First-principles data

Task: estimate the r2SCAN+rVV10 result for Au single atom on pristine GaSe monolayer, free-standing (remark: not checked against measurements; may not be converged).
Answer: cross-layer diffusion barrier from the global-minimum site 1.54 eV

Q: What does rev-vdW-DF2 on r2SCAN+rVV10 geometries give for Fe adatom on free-standing O-doped 1H-MoTe₂ monolayer (one upper-face Te replaced by O) (remark: not checked against measurements; assumes that the spin changes freely)?
A: The cross-layer diffusion barrier from the global-minimum site is 1.04 eV.

Q: What does rev-vdW-DF2 on r2SCAN+rVV10 geometries give for one magnesium atom on an unsupported 1T-phase SnS₂ monolayer with one sulfur vacancy on the upper side (remark: not checked against measurements; a lower state that displaces an atom of the sheet isn't counted)?
A: The cross-layer diffusion barrier from the global-minimum site is 2.10 eV.

Q: What does r2SCAN+rVV10 give for one In atom on free-standing monolayer 1H-WSe2 with one W vacancy (remark: not checked against measurements; leaving the opening costs more)?
A: The cross-layer diffusion barrier from the global-minimum site is 1.84 eV.

Q: What does rev-vdW-DF2 on r2SCAN+rVV10 geometries give for one W atom on free-standing monolayer 1H-MoS2 with a vacancy of one Mo and all its six S neighbours (remark: not checked against measurements; the empty opening is metastable; assumes that the spin changes freely; leaving the opening costs more; a lower state that displaces an atom of the sheet isn't counted)?
A: The cross-layer diffusion barrier from the global-minimum site is 0.68 eV.

Task: estimate the RPBE on r2SCAN+rVV10 geometries result for free-standing h-BN monolayer with one B vacancy, the 3 atoms bordering it swapped for O, plus one Rh adatom (remark: not checked against measurements).
Answer: cross-layer diffusion barrier from the global-minimum site 1.37 eV

Task: estimate the r2SCAN+rVV10 result for one tungsten atom on an unsupported 1T-phase PtSe₂ monolayer with one selenium vacancy on the upper side (remark: not checked against measurements; may not be converged; assumes that the spin changes freely; a lower state that displaces an atom of the sheet isn't counted).
Answer: cross-layer diffusion barrier from the global-minimum site 3.31 eV

Q: What does RPBE on r2SCAN+rVV10 geometries give for Cr single atom on pristine GaSe monolayer, free-standing (remark: not checked against measurements)?
A: The cross-layer diffusion barrier from the global-minimum site is 1.05 eV.